Computed values

At the r²SCAN+rVV10 level, a shorted capacitor of polar (Pca21) Hf0.5Zr0.5O2 (001) between Ti-ended TiN(111) electrodes (8 cation planes thick, ordered alloy, rock-salt TiN strained to fit the film, abrupt single-domain model, polarization counted from cubic fluorite, with V in place of all the outermost cations and 1/2 O added for each outermost cation at its top interface, polarized away from the top interface, at the interface that the polarization points away from) (remark: not checked against measurements; some inner layers became distorted; the film reconstructed here) shows a distance from the film's outermost cations to the electrode's first plane of 2.55 Å, a buckling of the electrode's first plane of 0.18 Å, a Bader charge of the nearer half of the electrode of 10.67 e/nm², a mean Bader charge of the film's outermost O of -1.32 e and a greatest height of the film's O beyond its outermost cations of 1.50 Å.
According to optB86b-vdW, a parallel bilayer of H-WTe2 on SnS2 sliding from AbC AbA to AbC BcB stacking (bottom-up stacking notation, uppercase anions, strained into a commensurate 1×1 cell) (remark: not checked against measurements; rough, as the gap is nearly or fully closed) has a change in the electrostatic potential step (vacuum above minus below) of 47.6 mV and a switchable 2D polarization (half the magnitude of the change in the vertical dipole per area) of 0.211 pC/m.
At the r²SCAN+rVV10 level, a free-standing (001) slab of antipolar orthorhombic (Pbca) HfO<sub>2</sub> with 6 cation layers (orientation indexed to a 10.0 × 5.2 × 5.0 Å cell, clean slab, 1 substitutional Ti at Hf sites in each 52 Å² lateral cell, dopants in the middle of the slab) (remark: not checked against measurements) shows a mean effective coordination number of Ti of 5.6, a mean bond length of Ti of 2.006 Å, a mean Bader charge of Ti of 2.33 e and a mean change in the bond vectors far from the dopants of 0.01 Å.
At the B3LYP-D4/C-PCM level, the aqueous oxidation of the Ge-Si bond of GeF3-SiH3 (a cluster model of SiGe) by H2O2 (3 further explicit waters, etchant at 1 mol/L, multistep oxidation) (remark: this method missed its lab check; ωB97M-V's barriers for Ge and SiGe are far above those from measured etch rates) shows a Gibbs energy rise at 25 °C (between the two points that set ωB97M-V's barrier) of 51.4 kJ/mol.
According to rev-vdW-DF2//r²SCAN+rVV10, the reaction Al(tfac)3* → Al vacancy + Al(tfac)3(g) (tfac = trifluoroacetylacetonate) at a top Al atom (originally bonded to 5 F) on α-AlF<sub>3</sub>(01-12) at its fivefold-coordinated site (1.92 nm² supercell) (remark: not checked against measurements; a state may be metastable; crowded by its periodic images) has a desorption energy of the etch product of 2.72 eV.
According to r²SCAN-D4//ωB97X-D3(BJ), the gas-phase addition Nb((CH3)3CN)(N(CH3)2)3 + BCl3 → Nb(BCl2NC(CH3)3)(N(CH3)2)3Cl (remark: not checked against measurements) has a transition-state enthalpy at 298 K (relative to the separated reactants, singlet path, step 2 of 2) of -99.0 kJ/mol.
According to PBEsol on HSE06 geometries, the gallium–sulfur complex (Ga<sub>Si</sub>–S<sub>C</sub>) in 4H-SiC (space group P6<sub>3</sub>mc) (4H polytype, charge 0, spin 1/2, on the hexagonal site of C and the hexagonal site of Si, about C1 symmetry, nucleus: C with 4 Si at 1.87 to 1.90 Å, 4.52 Å from the atom with the most spin) (remark: may not be the lowest state of this charge; the cell is far too small for this state; sensitive to the k-mesh; rough, as it's sensitive to the k-mesh) has an isotropic ¹³C hyperfine coupling a of 33.6 MHz and an axial ¹³C hyperfine coupling b (A∥ = a + 2b) of 0.50 MHz.
At the rev-vdW-DF2 level, CO adsorbed on the Ir(111) surface with 7.8 preadsorbed CO per nm² (supercell area of 1.03 nm²) (remark: this method missed its lab check on clean surfaces; the layer rearranges into a higher form than its reference, and a lower one may exist) shows an adsorption energy (negative if bound) of -1.65 eV and a change in adsorption energy from the clean surface (positive if weaker) of 0.53 eV.